Relaxed structures from a DFT study of the aqueous oxidation of the Si-Si bond of SiH(OH)-Si on an edge of a ten-atom cage cut from silicon and capped with H, as on a (100) face (a cluster model of silicon) by H2O2 with HCl; 3 further explicit waters, its parts already together, multistep oxidation

They can include metastable forms and fragments. Learned potentials proposed many of the starting structures.

The reactants' complex (1 Cl, 25 H, 6 O and 10 Si atoms, singlet), relaxed in B3LYP-D4 in a continuum of water:
42
pbc="F F F"
O -0.492 0.012 2.186
Si -1.224 -0.925 1.002
Si 0.363 -1.763 -0.517
Si 1.394 0.014 -1.652
Si -0.228 1.292 -2.767
Si -1.313 -0.075 -4.337
Si -2.341 -1.881 -3.245
Si -0.723 -3.128 -2.089
Si -3.918 -1.049 -1.719
Si -2.855 0.323 -0.137
Si -1.807 2.114 -1.237
O 4.054 2.21 2.602
O 3.516 1.355 1.574
Cl 1.842 2.164 4.847
O 0.94 2.224 1.8
O 3.242 -1.167 2.566
O 1.228 -0.636 3.983
H -0.041 0.864 1.93
H -1.848 -2.047 1.752
H 1.394 -2.549 0.226
H 2.149 0.867 -0.698
H 2.363 -0.528 -2.645
H 0.429 2.434 -3.468
H -0.325 -0.581 -5.329
H -2.34 0.713 -5.074
H -3.025 -2.753 -4.244
H -1.371 -4.28 -1.402
H 0.275 -3.672 -3.051
H -4.953 -0.26 -2.443
H -4.603 -2.177 -1.027
H -3.856 0.843 0.84
H -1.141 3.002 -0.243
H -2.826 2.926 -1.96
H 1.442 0.278 4.364
H 2.602 1.715 1.424
H 3.428 2.097 3.365
H 0.541 3.002 1.379
H 1.073 2.458 2.747
H 3.397 -0.286 2.139
H 3.009 -1.772 1.843
H 0.484 -0.467 3.303
H 2.066 -0.912 3.414

The products' complex (1 Cl, 25 H, 6 O and 10 Si atoms, singlet), relaxed in B3LYP-D4 in a continuum of water:
42
pbc="F F F"
O 1.281 0.96 -2.065
Si 1.182 1.556 -0.525
Si 2.741 0.344 0.734
Si 2.675 0.904 3.013
Si 0.763 0.057 4.078
Si 0.621 -2.263 3.74
Si 0.496 -2.736 1.443
Si 2.466 -1.967 0.429
Si -1.422 -1.722 0.547
Si -1.489 0.592 0.954
Si -1.18 1.064 3.235
O -0.364 1.411 0.036
O 0.481 -1.422 -3.15
Cl 0.001 2.589 -4.351
O -3.193 0.342 -2.681
O -1.35 -0.126 -4.349
O -2.137 2.739 -1.994
H 0.145 -2.055 -2.497
H 1.459 3.012 -0.559
H 4.073 0.74 0.189
H 3.884 0.334 3.669
H 2.727 2.384 3.165
H 0.867 0.343 5.539
H -0.584 -2.794 4.435
H 1.819 -2.931 4.321
H 0.397 -4.211 1.243
H 2.473 -2.29 -1.024
H 3.62 -2.666 1.059
H -1.521 -1.993 -0.914
H -2.62 -2.309 1.211
H -2.814 1.117 0.529
H -2.362 0.521 3.964
H -1.138 2.538 3.443
H -0.915 0.777 -4.448
H 0.853 -0.671 -2.627
H -4.07 0.453 -3.081
H -2.913 1.25 -2.38
H 0.92 1.511 -2.808
H -0.646 -0.72 -3.87
H -2.146 0.017 -3.688
H -1.584 2.505 -1.227
H -1.497 2.817 -2.737

The reactants' complex (1 Cl, 25 H, 6 O and 10 Si atoms, singlet), relaxed in B3LYP-D4 in a continuum of water:
42
pbc="F F F"
O 0.44 2.383 -0.368
Si -0.205 0.786 -0.866
Si 1.787 -0.389 -1.257
Si 3.26 0.284 0.448
Si 2.31 -0.19 2.543
Si 2.019 -2.515 2.693
Si 0.557 -3.24 1.004
Si 1.503 -2.709 -1.077
Si -1.502 -2.172 1.343
Si -1.257 0.155 1.136
Si 0.223 0.853 2.824
O -1.398 -1.26 -1.815
O -1.263 -1.286 -3.244
Cl -1.839 4.055 0.24
O 2.224 3.55 -1.732
O -3.865 -0.496 -1.467
O -3.866 2.227 -1.383
H 1.166 2.859 -0.939
H -1.002 1.205 -2.039
H 2.341 -0.016 -2.59
H 4.541 -0.466 0.32
H 3.57 1.735 0.327
H 3.238 0.266 3.619
H 1.46 -2.871 4.027
H 3.337 -3.195 2.553
H 0.377 -4.718 1.105
H 0.711 -3.268 -2.201
H 2.86 -3.324 -1.134
H -2.549 -2.7 0.431
H -1.946 -2.444 2.74
H -2.575 0.825 1.286
H -0.326 0.456 4.152
H 0.375 2.332 2.817
H -4.24 -0.831 -0.638
H -1.203 -0.34 -3.484
H 3.102 3.211 -1.487
H 2.139 3.371 -2.683
H -0.299 3.063 -0.126
H -3.863 0.492 -1.376
H -2.376 -1.028 -1.681
H -4.738 2.593 -1.171
H -3.231 2.76 -0.849

The products' complex (1 Cl, 25 H, 6 O and 10 Si atoms, singlet), relaxed in B3LYP-D4 in a continuum of water:
42
pbc="F F F"
O 1.018 1.36 -1.798
Si 1.393 0.249 -0.649
Si 1.399 -1.835 -1.715
Si -0.11 -1.723 -3.506
Si -2.294 -1.437 -2.701
Si -2.834 -3.371 -1.483
Si -1.457 -3.529 0.412
Si 0.814 -3.535 -0.202
Si -1.982 -1.728 1.823
Si -1.418 0.269 0.731
Si -2.551 0.45 -1.324
O 0.249 0.252 0.558
O 1.911 3.001 2.876
Cl 1.186 4.309 -1.023
O 1.448 0.483 3.084
O -0.162 4.036 1.778
O 3.495 3.446 0.905
H 1.057 2.326 -1.564
H 2.66 0.586 0.043
H 2.773 -2.103 -2.232
H 0.273 -0.608 -4.415
H -0.069 -2.989 -4.29
H -3.228 -1.3 -3.857
H -4.26 -3.332 -1.052
H -2.649 -4.565 -2.354
H -1.739 -4.808 1.127
H 1.112 -4.851 -0.834
H 1.658 -3.422 1.02
H -1.238 -1.827 3.109
H -3.441 -1.74 2.118
H -1.751 1.454 1.57
H -3.994 0.542 -0.958
H -2.178 1.698 -2.041
H 2.606 3.157 2.134
H 1.772 1.99 2.977
H -0.913 3.423 1.735
H 1.072 0.265 2.203
H 2.24 -0.069 3.172
H 0.155 4.128 0.845
H 1.036 3.395 2.502
H 2.847 3.757 0.226
H 4.092 4.198 1.051

An intermediate (1 Cl, 25 H, 6 O and 10 Si atoms, singlet), relaxed in B3LYP-D4 in a continuum of water:
42
pbc="F F F"
O 0.564 2.28 -0.179
Si -0.299 0.582 -0.994
Si 1.814 -0.411 -1.256
Si 3.26 0.3 0.449
Si 2.305 -0.146 2.546
Si 2.036 -2.472 2.727
Si 0.594 -3.242 1.04
Si 1.552 -2.734 -1.042
Si -1.483 -2.191 1.344
Si -1.252 0.136 1.122
Si 0.198 0.857 2.818
O -1.3 -0.808 -1.702
O -0.987 -1.023 -3.103
Cl -1.959 3.905 0.171
O 2.239 3.409 -1.928
O -3.776 -0.341 -1.658
O -4.023 2.124 -1.313
H 1.181 2.735 -0.82
H -0.808 1.512 -2.03
H 2.415 -0.087 -2.582
H 4.544 -0.454 0.359
H 3.59 1.745 0.315
H 3.223 0.325 3.626
H 1.476 -2.816 4.065
H 3.362 -3.143 2.608
H 0.437 -4.722 1.169
H 0.723 -3.294 -2.144
H 2.886 -3.396 -1.113
H -2.492 -2.729 0.39
H -1.962 -2.515 2.719
H -2.594 0.758 1.282
H -0.346 0.417 4.135
H 0.313 2.338 2.859
H -4.199 -0.829 -0.929
H -1.421 -0.271 -3.55
H 3.141 3.101 -1.743
H 2.051 3.093 -2.826
H -0.187 2.92 -0.016
H -3.88 0.698 -1.469
H -2.756 -0.582 -1.66
H -4.858 2.346 -0.871
H -3.32 2.625 -0.818
